Computed values

A (001) film of PtCu4 (about 7 Å thick, with Fe for the outermost Cu) was studied in HSE06, where its net spin moment equals 1.37 Bohr magnetons per atom.
Within LDA, the (110) Hf1 Ir1 Mn1 Rh1 surface in #216 (8.9 Å thick film) is found to have a net spin moment of 1.06 Bohr magnetons per atom.
Within PBEsol, the (001) Cr1 Pd4 surface in #87 (7.7 Å thick film) (remark: not the ground state) is found to have a net spin moment of 0.66 Bohr magnetons per atom.
the (110) Cr1 Mn1 Ti1 V1 surface in #99 (6.1 Å thick film) was studied in PBEsol (remark: doubtful), where its net spin moment equals 0.42 Bohr magnetons per atom.
the (001) Fe4 Ni1 Pd4 surface in #139 (5.4 Å thick film) was studied in r2SCAN, where its net spin moment equals 1.63 Bohr magnetons per atom.
Within HSE06, the (100) C2 Fe1 Sc1 surface in #129 (5.0 Å thick film) is found to have a net spin moment of 0.66 Bohr magnetons per atom.
Within HSE12, a (110)-oriented film of I3 In1 Mn1 (thickness ≈ 8 Å, indices referred to the ordered cell, Cl substituted for the outermost I) is found to have a net spin moment of 1.00 Bohr magnetons per atom.
the (001) Co4 P2 Zr1 surface in #136 (8.7 Å thick film) was studied in BEEF-vdW, where its net spin moment equals 0.43 Bohr magnetons per atom.